Simulation summary

Formula & Space group & Theory & Lowest optical vibration at Γ in either order [cm⁻¹] & Spin-phonon shift at Γ [cm⁻¹] \\
\hline
MgCrMoO$_{4}$ & Imma, No. 74 & r2SCAN+U & 147 & 108 \\
CoMnO$_{3}$ & R-3, No. 148 & r2SCAN+U & 168 & 18 \\
ZnCrMoO$_{4}$ & Imma, No. 74 & r2SCAN+U & 134 & 69 \\
BaNiF5 & C2/m & r2SCAN+U & 97 & 17 \\